* surface step NH2* + O* → NH* + OH* on the (10-15) face of ruthenium: RPBE//rev-vdW-DF2 (remark: not checked against measurements) reaction energy for separately adsorbed reactants and products 0.43 eV
* H2O(ads) → OH(ads) + H(ads) on the Mo(111) surface: optB88-vdW//rev-vdW-DF2 (remark: not checked against measurements) reaction energy for separately adsorbed reactants and products -1.12 eV